DFT results

crystal & case & theory & remark & result \\
\hline
the reaction SiH3N(CH3)2* → SiH2N(CH3)2* + H* on Si-terminated CoSi2(111) & - & r2SCAN+rVV10//rev-vdW-DF2 & not checked against measurements & reaction energy at infinite separation of the adsorbed species -1.39 eV \\
clean RuAl(110) & surface Al atom (bonded to 6 Ru and 4 Al, and to Cl of the adsorbate; level with the adsorbate-free surface's top heavy atom) beside adsorbed atomic Cl, coverage = 1.00/nm2 & RPBE ΔSCF on r2SCAN+rVV10 geometries & its lab check passed, but had no case like this & E$_{B}$(Al 2p3/2) − E$_{B}$(substrate Al 2p3/2) 0.64 eV \\
atomic H adsorbed on Ir(111) precovered with 2.5 (MeCp) per nm² & in-plane cell area 1.61 nm² & r2SCAN+rVV10//rev-vdW-DF2 & the same calculation in rev-vdW-DF2 missed its lab check on clean surfaces & formation energy with H$_{2}$(g) as the reference state -0.57 eV \\
a-InGaZnO$_{4}$ (cooling rate 3 K/ps) & O atom (bonded to 1 In, 1 Ga and 1 Zn; 2.85 Å from the defect) at interstitial H (charge -1; as H on metal; nearest metals Zn at 1.8 Å, In at 2.0 Å, Zn at 2.1 Å, Ga at 3.1 Å and Ga at 3.4 Å) & r2SCAN & not checked against measurements; a learned potential made the glass; usually not the lowest form at this charge; includes a lasting rearrangement of the glass; without the cell's charged background, about 0.2 eV higher per unit of positive charge; with the core hole its sign may differ & initial-state O 1s core-level binding energy shift relative to the O average in the defect-free film -0.27 eV; initial-state O 1s core-level binding energy shift relative to the same atom in the defect-free structure 0.09 eV \\